Computed values

Compound & Space group & Method & Bulk modulus K [GPa] \\
\hline
HfZrO4 & P2/c & DFT (r2SCAN) & 170 \\